Calculated properties

At the DFT (r2SCAN) level, NiRuSi4 (space group P4/mmm) (remark: doubtful) shows a density of states N(E) averaged over approximately E<sub>F</sub> ± 0.4 eV of 0.352 states/eV per atom.
At the DFT (PBEsol) level, an Au-for-Li substitution in LiAl (space group I4<sub>1</sub>/amd) (-0.75% (001) epitaxial strain, dopant fraction 1/16) shows a density of states N(E) averaged over approximately E<sub>F</sub> ± 0.4 eV of 0.185 states/eV per atom.
At the DFT (PBEsol) level, Au<sub>3</sub>Ag<sub>4</sub>In<sub>5</sub> (space group Cm) shows a density of states N(E) averaged over approximately E<sub>F</sub> ± 0.4 eV of 0.280 states/eV per atom.
According to rSCAN, a neutral Ti-on-Hf antisite in HfTi2N3 (space group I4/mmm) (30-atom cell) has a density of states N(E) averaged over approximately E<sub>F</sub> ± 0.4 eV of 0.394 states/eV per atom.
According to DFT (PBEsol), a neutral P vacancy (site 6 of 6) in TaNbP2 (space group Cm) (36-atom cell) has a density of states N(E) averaged over approximately E<sub>F</sub> ± 0.4 eV of 0.312 states/eV per atom.
According to r²SCAN+rVV10, a S-for-Se substitution (next to 1 Pt and 2 Ti) in TiPtSe<sub>2</sub>Te<sub>2</sub> (space group Pm) (1/8 substitution) has a density of states N(E) averaged over approximately E<sub>F</sub> ± 0.4 eV of 0.260 states/eV per atom.
At the DFT-LDA level, Ti<sub>3</sub>AgS<sub>3</sub> (space group P6<sub>3</sub>/mmc) shows a density of states N(E) averaged over approximately E<sub>F</sub> ± 0.4 eV of 0.884 states/eV per atom.
According to DFT (PBEsol), a Sc-for-Nb substitution (site 2 of 2) in NbSiC<sub>2</sub> (space group P3m1) (1/8 substitution) has a density of states N(E) averaged over approximately E<sub>F</sub> ± 0.4 eV of 0.324 states/eV per atom.